Calculated properties

According to HSE06, melt-quenched amorphous Al2O3-SiO2 (34.2 mol% Al2O3, balance SiO2) (remark: a learned potential made the glass) has a theoretical bandgap energy with band tails included of 5.70 eV.
According to HSE06, melt-quenched amorphous Si0.68Al0.25Y0.07O1.5N0.22 (remark: a learned potential made the glass) has a theoretical bandgap energy with band tails included of 4.94 eV.
According to HSE06, amorphous Al55Si36La9 oxide (remark: a learned potential made the glass) has a theoretical bandgap energy with band tails included of 5.56 eV.
According to r²SCAN, melt-quenched amorphous Si0.68Al0.2La0.12O1.29N0.36 (remark: a learned potential made the glass) has a theoretical bandgap energy with band tails included of 3.25 eV.